Y6PO12 in R-3 by hybrid DFT (HSE06) => computed band gap 0.00 eV
Ga3Al5As8 in R3m by hybrid DFT (HSE06) => computed band gap 1.89 eV
In3AlSb4 in Pm, keeping the Ga3AlSb4 lattice by HISS => computed band gap 1.36 eV
GaAl3P3Sb in Cm, P = 2 GPa by MN12-SX => computed band gap 1.08 eV
HfNbSe2Te2 in P-3m1 by HSE06+D3(BJ) => computed band gap 0.00 eV
Mg3S2Se in R3m by DFT-LDA (remark: doubtful: the cell isn't fully relaxed) => computed band gap 2.49 eV
Nb3Rh in Pm-3n, -0.75% (001) biaxial strain by AM05 => computed band gap 0.00 eV [experimental value: unstrained Nb3Rh (A15, Pm-3n): band gap 0 eV (a metal, no gap)]
Ga4AlAs3Sb2 in R3m by MS1 => computed band gap 0.00 eV
Ag3Cu in I4/mmm by DFT-LDA => computed band gap 0.00 eV
BiSb7 in R3m by DFT (PBEsol) => computed band gap 0.00 eV
half-Heusler YPdSb in F-43m, -2.4% (001) biaxial strain by DFT-LDA => computed band gap 0.15 eV
KNaAsH in P3m1 by HISS => computed band gap 1.71 eV
Ta2Nb3CN4 in P-6m2 by hybrid DFT (HSE06) => computed band gap 0.00 eV
AlNbO4 in P2_1/c by DFT-LDA => computed band gap 1.81 eV
Ti2Rh4SiGe in Cmmm, -0.75% (001) biaxial strain by optB88-vdW => computed band gap 0.00 eV
NaCaSb in F-43m, keeping the NaCaAs lattice by SCAN => computed band gap 1.86 eV
Mg2V2O7 in C2/m by optB88-vdW => computed band gap 2.49 eV
AlVO4 in P2/c by TASK => computed band gap 2.08 eV
Ba3Al2 in P-3m1 by hybrid DFT (HSE06) => computed band gap 0.00 eV
Tl3H2Cl in Immm, at 1.5 GPa by hybrid DFT (HSE06) => computed band gap 0.00 eV
Ge2STe in Cm, +1.5% biaxial strain in the (100) plane by DFT (PBEsol) => computed band gap 0.35 eV
SnGe3O4 in Pm by N12-SX => computed band gap 1.53 eV
ScAsS2 in P1 by HISS => computed band gap 2.32 eV
CaAg2Ge2 in I4/mmm, keeping the CaNi2Ge2 lattice by HISS => computed band gap 0.00 eV
ScIr2Pb in Fm-3m by r²SCAN+SOC => computed band gap 0.00 eV
TiSi2C3 in P6_3mc, ε_[0001] = +2%, uniaxial by PBEsol+DMFT => computed band gap 1.08 eV
Na2GeBr2Cl2 in Cmmm, uniaxial strain ∥ [010]: +3%, transverse dimensions constant by hybrid DFT (HSE06) => computed band gap 3.69 eV
AgGaTe2 in P3m1 by DFT-LDA => computed band gap 0.00 eV [experimental value: AgGaTe2 (chalcopyrite, I-42d): band gap 1.32 eV (300 K)]
CoCu5 in P2/m by TM => computed band gap 0.00 eV
AgSnF6 in P-1 by hybrid DFT (HSE06) => computed band gap 0.00 eV
Mg3ZnSi2O8 in R-3m, keeping the Mg3ZnGe2O8 lattice by DD-RSH-CAM+SOC => computed band gap 7.37 eV
Ti3Mo3AgCu in R3 by N12 => computed band gap 0.00 eV